K2CoI4 in P21 by r2SCAN+U+rVV10 => magnetic moment per atom 0.00 μB/atom
ReCsH₈ in C2/m by r2SCAN => magnetic moment per atom 0.00 μB/atom